When hexagonal Al7Mn5Sc6 (space group P6_3/mcm) is calculated with r²SCAN, the per-atom electron population of the occupied Sc(3d) states is 1.8, the scandium 3d band centre (filled states only, Fermi level at zero) is -1.45 eV, the per-atom electron population of the occupied Mn(3d) states is 5.6, the manganese 3d band centre (filled states only, Fermi level at zero) is -2.88 eV, the per-atom electron population of the occupied Al(3p) states is 2.7 and the aluminum 3p band centre (filled states only, Fermi level at zero) is -2.78 eV.
We ran r²SCAN on YFeBC (space group P4/nmm) and found that its per-atom electron population of the occupied Y(4d) states is 1.9, its per-atom electron population of the occupied Fe(3d) states is 6.7, its iron 3d band centre (filled states only, Fermi level at zero) is -2.43 eV, its per-atom electron population of the occupied B(2p) states is 2.6, its boron 2p band centre (filled states only, Fermi level at zero) is -4.18 eV and its per-atom electron population of the occupied C(2p) states is 3.3.
We ran r²SCAN+U on triclinic Na2ZnU2(C2O4)6·4H2O (space group P-1) and found that its per-atom electron population of the occupied H(1s) states is 0.4, its DOS-weighted average of E − E_VBM over occupied H 1s states is -7.99 eV, its per-atom electron population of the occupied C(2p) states is 1.9, its DOS-weighted average of E − E_VBM over occupied C 2p states is -7.28 eV, its per-atom electron population of the occupied O(2p) states is 4.7 and its DOS-weighted average of E − E_VBM over occupied O 2p states is -4.32 eV.
When Ba2Sn(OH)8 (space group P21/c) is calculated with r²SCAN, the per-atom electron population of the occupied Ba(5p) states is 5.9, the DOS-weighted average of E − E_VBM over occupied Ba 5p states is -9.76 eV, the per-atom electron population of the occupied Sn(5s) states is 0.7, the DOS-weighted average of E − E_VBM over occupied Sn 5s states is -6.50 eV, the per-atom electron population of the occupied Sn(5p) states is 1.0 and the DOS-weighted average of E − E_VBM over occupied Sn 5p states is -3.90 eV.
When BaSrBe2Cl8 (space group R-3) is calculated with r²SCAN+rVV10, the per-atom electron population of the occupied Ba(5p) states is 6.0, the DOS-weighted average of E − E_VBM over occupied Ba 5p states is -11.02 eV, the per-atom electron population of the occupied Cl(3p) states is 5.6 and the DOS-weighted average of E − E_VBM over occupied Cl 3p states is -1.44 eV.
We ran r²SCAN on LaIr6Ge4 (space group P-6m2) and found that its per-atom electron population of the occupied La(5d) states is 2.2, its lanthanum 5d band centre (filled states only, Fermi level at zero) is -3.34 eV, its per-atom electron population of the occupied La(4f) states is 0.2, its lanthanum 4f band centre (filled states only, Fermi level at zero) is -2.11 eV, its per-atom electron population of the occupied Ir(5d) states is 8.1 and its iridium 5d band centre (filled states only, Fermi level at zero) is -3.14 eV.
When orthorhombic AlTi5 (space group Cmmm) is calculated with r²SCAN, the per-atom electron population of the occupied Ti(3d) states is 2.9, the titanium 3d band centre (filled states only, Fermi level at zero) is -1.30 eV, the per-atom electron population of the occupied Al(3p) states is 2.7 and the aluminum 3p band centre (filled states only, Fermi level at zero) is -2.45 eV.
We ran r²SCAN+rVV10 on monoclinic YEr2Tl3Se6 (space group C2/m) and found that its per-atom electron population of the occupied Tl(6s) states is 1.9, its DOS-weighted average of E − E_VBM over occupied Tl 6s states is -5.02 eV, its per-atom electron population of the occupied Tl(6p) states is 0.9, its per-atom electron population of the occupied Er(5d) states is 1.8, its per-atom electron population of the occupied Y(4d) states is 1.8 and its per-atom electron population of the occupied Se(4p) states is 4.7.
We ran r²SCAN+rVV10 on orthorhombic CdC10N2H8I2 (space group Cmmm) and found that its per-atom electron population of the occupied N(2p) states is 3.5, its DOS-weighted average of E − E_VBM over occupied N 2p states is -4.76 eV, its per-atom electron population of the occupied H(1s) states is 0.7, its DOS-weighted average of E − E_VBM over occupied H 1s states is -6.36 eV, its per-atom electron population of the occupied Cd(4d) states is 10 and its DOS-weighted average of E − E_VBM over occupied Cd 4d states is -7.50 eV.
When orthorhombic Pt3RuCe4 (space group Pmm2) is calculated with r²SCAN, the per-atom electron population of the occupied Ce(5d) states is 2.2, the cerium 5d band centre (filled states only, Fermi level at zero) is -2.61 eV, the per-atom electron population of the occupied Ce(4f) states is 1.1, the cerium 4f band centre (filled states only, Fermi level at zero) is -0.75 eV, the per-atom electron population of the occupied Ru(4d) states is 7.2 and the ruthenium 4d band centre (filled states only, Fermi level at zero) is -2.45 eV.
When monoclinic Sn3In8Ag2 (space group C2/m) is calculated with r²SCAN, the per-atom electron population of the occupied Ag(4d) states is 9.7, the silver 4d band centre (filled states only, Fermi level at zero) is -5.49 eV, the per-atom electron population of the occupied In(5s) states is 1.3, the indium 5s band centre (filled states only, Fermi level at zero) is -4.82 eV, the per-atom electron population of the occupied In(5p) states is 1.8 and the indium 5p band centre (filled states only, Fermi level at zero) is -3.36 eV.
We ran r²SCAN on orthorhombic Fe2Sc3Ge7 (space group Cmmm) and found that its per-atom electron population of the occupied Sc(3d) states is 1.9, its scandium 3d band centre (filled states only, Fermi level at zero) is -2.20 eV, its per-atom electron population of the occupied Fe(3d) states is 7.1, its iron 3d band centre (filled states only, Fermi level at zero) is -2.04 eV, its per-atom electron population of the occupied Ge(4s) states is 1.4 and its germanium 4s band centre (filled states only, Fermi level at zero) is -8.87 eV.
When triclinic C7H5CuN5O3 (space group P-1) is calculated with r²SCAN+rVV10, the per-atom electron population of the occupied Cu(3d) states is 9.2, the DOS-weighted average of E − E_VBM over occupied Cu 3d states is -2.09 eV, the per-atom electron population of the occupied C(2p) states is 2.3, the DOS-weighted average of E − E_VBM over occupied C 2p states is -5.43 eV, the per-atom electron population of the occupied O(2p) states is 4.8 and the DOS-weighted average of E − E_VBM over occupied O 2p states is -3.52 eV.
We ran r²SCAN on cubic SnCo4U (space group F-43m) and found that its per-atom electron population of the occupied U(6d) states is 3.5, its uranium 6d band centre (filled states only, Fermi level at zero) is -3.32 eV, its per-atom electron population of the occupied U(5f) states is 2.9, its uranium 5f band centre (filled states only, Fermi level at zero) is -0.89 eV, its per-atom electron population of the occupied Co(3d) states is 7.7 and its cobalt 3d band centre (filled states only, Fermi level at zero) is -2.37 eV.
When GeVO(PO4) (space group P-1) is calculated with r²SCAN+U, the per-atom electron population of the occupied Ge(4s) states is 1.6, the DOS-weighted average of E − E_VBM over occupied Ge 4s states is -5.14 eV, the per-atom electron population of the occupied Ge(4p) states is 1.2, the DOS-weighted average of E − E_VBM over occupied Ge 4p states is -4.16 eV, the per-atom electron population of the occupied V(3d) states is 3.1 and the DOS-weighted average of E − E_VBM over occupied V 3d states is -2.36 eV.
We ran r²SCAN+U on monoclinic K2FeCO7P (space group P2_1/m) and found that its per-atom electron population of the occupied K(3p) states is 6.0, its DOS-weighted average of E − E_VBM over occupied K 3p states is -11.65 eV, its per-atom electron population of the occupied Fe(3d) states is 5.6, its DOS-weighted average of E − E_VBM over occupied Fe 3d states is -6.01 eV, its per-atom electron population of the occupied C(2p) states is 1.4 and its DOS-weighted average of E − E_VBM over occupied C 2p states is -5.66 eV.